Computed values

NbS4(10-1) (space group C2/c), outermost layer S, subsurface 2 S and S, from the bulk band edges | HSE06 | ionization potential (IP) 5.19 eV